Q: What does GGA-PBEsol give for MgTiIrGa in No. 216?
A: The incompressibility is 162 GPa.

Task: estimate the GGA-PBEsol result for Zr2O in No. 136.
Answer: DOS within ~0.2 eV of EF 0.519 states/eV per atom, unscreened plasma energy averaged over polarisation directions 4.023 eV, free-carrier plasma energy in the ab plane 4.001 eV, ħω_p,c 4.068 eV, ρ0λ averaged over transport directions 13.77 10⁻¹⁶ Ω m² and in-plane ρ0 × λ (⊥ c) 14.02 10⁻¹⁶ Ω m²

Task: estimate the r²SCAN result for InGa3P2Sb2 in No. 115 ((001) biaxial strain, ε = -2%).
Answer: calculated bandgap energy 0.43 eV

Q: What does rev-vdW-DF2 give for Sc2HfTe4 in No. 65 ((001) biaxial strain, ε = +2%)?
A: The minimum optical phonon frequency ω_min at the Γ point (imaginary modes negative) is 23.64 1/cm.